Mg6P2SbAs [C2/m]
functional: PBE
remark: doubtful: the cell and its end members may not have kept one structure
energy of mixing from Mg3PAs and Mg3PSb in the Cmme structure: 2.081 meV/atom